Task: estimate the r²SCAN result for Pd6Zn2Bi (C2/m).
Answer: DOS at the Fermi level 0.54 per eV per atom